conversion of W(CO)6(g) + 6 CH3OH(g) into elemental W(s) + 12 HCHO(g)
functional: CCSD(T) with measured sublimation enthalpies
heat of reaction at 298 K (ΔH): 8.61 eV

reaction Ni(acac)2(g) + 2 BH3(g) → Ni(s) + 2 BH2OC(CH3)(CHC(CH3)(O))(g) + H2(g), acac: acetylacetonate
functional: CCSD(T) with measured sublimation enthalpies
heat of reaction at 298 K (ΔH): -3.55 eV

overall reaction 5 Mo(CO)6(g) + 3 SiCl4(g) + 6 H2(g) ⟶ Mo5Si3(s) + 30 CO(g) + 12 HCl(g)
functional: ωB97M(2) with measured sublimation enthalpies and rev-vdW-DF2's formation energy of the solid
remark: the same calculation in ωB97M-V missed its lab check
heat of reaction at 298 K (ΔH): 21.00 eV